When C2H4 adsorbed on bare Pt(111) (coverage 0.94 per nm², intact) is calculated with rev-vdW-DF2, the shortest bond from adsorbate C to surface Pt is 2.11 Å.